Simulation summary

Task: estimate the r²SCAN+rVV10 result for a surface C atom (bonded to 3 H, and to Cl of the adsorbate; 0.4 Å above the adsorbate-free surface's top heavy atom) beside reacted SiCl4 (split into Cl3Si (on O) and CH3Cl (with CH3 from the slab, with no bond to the surface)) on OCH₃-terminated α-cristobalite SiO₂(101) (4.9 OCH₃/nm²) (coverage 0.61 × 10¹⁴ cm⁻²) (remark: other products may be lower).
Answer: d(C–H) 1.09 Å and carbon–chlorine bond distance to the adsorbate 1.79 Å

Q: What does r²SCAN+rVV10 give for a C atom (in CH2O; bonded to 2 H and O, and to Ir of the surface) of the adsorbed product of the step OMe* → H2C=O* + H* (earlier: OMe is adsorbed alone) on clean Ir(111) (coverage 0.98 × 10¹⁴ cm⁻²) (remark: the product may have lower forms)?
A: The d(C–H) is 1.09 Å, the d(C–O) is 1.42 Å, the C–Ir bond length to the surface is 2.08 Å and the Δz above the uppermost heavy atom of the adsorbate-free surface is 2.0 Å.

Task: estimate the r²SCAN+rVV10 result for a C atom (in C5H5; bonded to H and 2 C, and to Mo of the surface) of the adsorbed product of the step CoCp2 → Co(C5H5)* + C5H5* on clean Mo(110) (coverage 0.89 × 10¹⁴ cm⁻²) (remark: the product may have lower forms).
Answer: d(C–H) 1.08 Å, bond distance R(C–C) 1.44 Å, C–Mo bond length to the surface 2.24 Å and Δz above the uppermost heavy atom of the adsorbate-free surface 2.3 Å

Q: What does r²SCAN+rVV10 give for a C atom (bonded to 3 H and C) of intact adsorbed Si(nPr)Cl3 on ZrO₂(1̄11) (monoclinic, hydroxylated, bridging OH at 4.5 nm⁻²) (coverage 0.75 × 10¹⁴ cm⁻²) (remark: partly dissociated, with a bond stretched by over 18%; at best metastable, as a reacted form is lower; a bond of the surface opens)?
A: The d(C–H) is 1.09 Å, the bond distance R(C–C) is 1.52 Å and the Δz above the uppermost heavy atom of the adsorbate-free surface is 5.2 Å.

Q: What does r²SCAN+rVV10 give for a C atom (in C2H6Ga; bonded to 3 H and Ga; one of 2 alike) of the adsorbed product of the step GaMe3 → GaMe2* + Me* on clean Co(0001) (coverage 1.19 × 10¹⁴ cm⁻²) (remark: the product may have lower forms)?
A: The d(C–H) is 1.09 Å, the d(C–Ga) is 1.98 Å and the Δz above the uppermost heavy atom of the adsorbate-free surface is 3.2 Å.

Task: estimate the r²SCAN+rVV10 result for a C atom (in C6H14N; bonded to 3 H and C; one of 4 alike) of the adsorbed product of the step SiH3* → SiH2* + H* (earlier: SiH3(NiPr2) dissociates at its bond to NiPr2) on clean (101)-oriented anatase-type TiO₂ surface (coverage 0.86 × 10¹⁴ cm⁻²) (remark: the product may have lower forms).
Answer: d(C–H) 1.09 Å, bond distance R(C–C) 1.53 Å and Δz above the uppermost heavy atom of the adsorbate-free surface 2.9 Å

Task: estimate the r²SCAN+rVV10 result for a C atom (in C4H10Al; bonded to 2 H, C and Al; one of 2 alike) of reacted AlEt3 (split into C4H10Al (on Ge) and C2H5 (on Ge)) on bare Ge(100) in the p(2×2) buckled-dimer reconstruction (coverage 0.78 × 10¹⁴ cm⁻²) (remark: other products may be lower).
Answer: d(C–H) 1.10 Å, bond distance R(C–C) 1.53 Å, d(C–Al) 1.96 Å and Δz above the uppermost heavy atom of the adsorbate-free surface 1.7 Å

Q: What does r²SCAN+rVV10 give for a C atom (in C2H5; bonded to 3 H and C) of reacted C2H6 (split into C2H5 (on Si) and H (on N)) on bare β-Si3N4(0001) (coverage 0.67 per nm²) (remark: the surface is metastable, as it has a lower form; other products may be lower)?
A: The d(C–H) is 1.09 Å, the bond distance R(C–C) is 1.53 Å and the Δz above the uppermost heavy atom of the adsorbate-free surface is 2.7 Å.